AuH4WNS4 (I-4) by SCAN+rVV10 -> electron effective mass 2.46 mₑ
SbScSeSTe (Cm) by r2SCAN+D3(BJ) -> electron effective mass 0.86 mₑ
Na4Cd2S2TeSe (Cm) by PBEsol -> electron effective mass 0.13 mₑ
MgScInS4 (Imma) by r2SCAN -> electron effective mass 0.24 mₑ
Sr2Zn2OSe2F2 (I4/mmm) by PBEsol -> electron effective mass 0.34 mₑ
scandium sesquiselenide (R-3) by LDA (remark: doubtful) -> electron effective mass 0.90 mₑ
CsKCdS2 (P3m1) by HLE17 -> electron effective mass 0.36 mₑ
CsRb3Au2Bi2 (Pm) by mBEEF -> electron effective mass 0.25 mₑ
LiCuAl2Se4 (I-4) by r2SCAN+D4 -> electron effective mass 0.20 mₑ
CdZnSi2Sb2P2 (C2) by HSE06 -> electron effective mass 0.18 mₑ
Ga2Al4P3As3 (P-4m2) by r2SCAN -> electron effective mass 0.31 mₑ
Cd2HgZnTe2SeS (Pmm2) by r2SCAN+D3(BJ)+SOC -> electron effective mass 0.07 mₑ
Na3InI5Cl (P1) by PBEsol -> electron effective mass 0.48 mₑ
sodium hydroselenide (C2) by PBEsol+SOC -> electron effective mass 0.36 mₑ
Na2TaNb5O16 (P1) by PBEsol (remark: doubtful: the cell isn't fully relaxed) -> electron effective mass 1.41 mₑ
Ba2Mg2Bi2O (P63/mmc) by PBEsol -> electron effective mass 0.25 mₑ
Fr2KLuI6 (Fm-3m) by PBEsol -> electron effective mass 0.89 mₑ
Na2HgTe2 (I4/mmm) by r2SCAN -> electron effective mass 0.28 mₑ
CdBe5S4Te2 (P3m1) by PBEsol -> electron effective mass 0.43 mₑ
Cs2PdF3Cl (Amm2) by HISS (remark: doubtful) -> electron effective mass 2.31 mₑ
K2C4N4IBr (C2/m) by SCAN+rVV10 -> electron effective mass 1.09 mₑ
BeZn3Cd2S4Se2 (P1) by HSE06 -> electron effective mass 0.19 mₑ
Sb2SeS3 (Cm) by r2SCAN+D3(BJ) -> electron effective mass 0.29 mₑ
K2InBiI4Br2 (P1) by LDA -> electron effective mass 0.23 mₑ
MgZnSnO4 (Imma) by r2SCAN+D3(BJ) -> electron effective mass 0.28 mₑ
In2Al3As3Sb2 (Imm2) by MS2 -> electron effective mass 0.09 mₑ
Zn2SnSiO6 (R3) by r2SCAN+D3(BJ)-ATM -> electron effective mass 0.28 mₑ
Ca4TeO3 (Pm-3m) by HSE06 -> electron effective mass 0.47 mₑ
Li3VTe4 (P-43m) by PBEsol -> electron effective mass 1.68 mₑ
Al6TeO12 (R-3) by LDA+U -> electron effective mass 0.56 mₑ
LuAg2GaS4 (I-4) by r2SCAN+D3(BJ)-ATM -> electron effective mass 0.29 mₑ
Cu2ZnI4 (P-42m) by PBEsol (remark: doubtful) -> electron effective mass 0.22 mₑ